According to LAK on r2SCAN geometries, an O atom (bonded to 1 Ga and 3 Zn; 3.20 Å from the defect) at an O vacancy holding two H (charge +2; as one H on metal and a hydroxyl; the missing O was bonded to 2 In, 1 Ga and 1 Zn; nearest metals Ga at 1.9 Å, Zn at 2.1 Å, In at 2.3 Å, In at 2.5 Å and Zn at 3.3 Å) in amorphous InGaZnO4 (cooled at 3 K/ps) (remark: such values missed their lab check; a learned potential made the glass) has a NQCC C_Q for ¹⁷O of 2.59 MHz.